Simulation summary

HfO2 (space group Pca21), interstitial As, in the growth that favours it most
functional: r2SCAN with HSE06 band edges
E_f(q = -2, EF = E_VBM): 15.47 eV
E_f(q = -3, EF = E_VBM): 19.01 eV

NbS4 (space group C2/c), As on S's site, site 8f at 0.25 0.44 0.56, in the growth that favours it most
functional: r2SCAN+rVV10 with HSE06 band edges
E_f(q = 0, EF = E_VBM): 1.37 eV
E_f(q = -1, EF = E_VBM): 2.10 eV

lanthanum magnesium titanate (space group P2_1/c), V_O, lattice site 4e (0.33, 0.22, 0.04), growth environment where the defect forms most readily
functional: r2SCAN with HSE06 band edges
remark: further charges may be stable
E_f(q = +2, EF = E_VBM): -6.39 eV
E_f(q = +1, EF = E_VBM): -3.03 eV
E_f(q = 0, EF = E_VBM): 0.97 eV

wurtzite indium phosphide, In_i, under the most favorable growth conditions for the defect
functional: r2SCAN+rVV10 with HSE06 band edges
E_f(q = +2, EF = E_VBM): 1.25 eV
E_f(q = +1, EF = E_VBM): 1.50 eV
E_f(q = 0, EF = E_VBM): 2.96 eV

magnesium scandium sulfide thiospinel, Co_Mg, under the most favorable growth conditions for the defect
functional: r2SCAN with HSE06 band edges
E_f(q = +3, EF = E_VBM): 0.51 eV
E_f(q = +2, EF = E_VBM): -0.06 eV
E_f(q = +1, EF = E_VBM): -0.10 eV
E_f(q = 0, EF = E_VBM): 0.22 eV
E_f(q = -1, EF = E_VBM): 2.55 eV

CaMg2As2 (space group P-3m1), Li on Ca's site, in the growth that favours it most
functional: r2SCAN with HSE06 band edges
E_f(q = 0, EF = E_VBM): 1.12 eV
E_f(q = -1, EF = E_VBM): 1.15 eV

molybdenite (molybdenum disulphide) (space group P6_3/mmc), Gd_Mo, under the most favorable growth conditions for the defect
functional: r2SCAN+rVV10 with HSE06 band edges
remark: further charges may be stable
E_f(q = 0, EF = E_VBM): 4.13 eV
E_f(q = -1, EF = E_VBM): 4.29 eV

Ga2Ca3N4 (space group C2/c), Tb_Ca, lattice site 4e (0, 0.1, 0.25), growth environment where the defect forms most readily
functional: r2SCAN with HSE06 band edges
E_f(q = +1, EF = E_VBM): -0.76 eV
E_f(q = -1, EF = E_VBM): 4.94 eV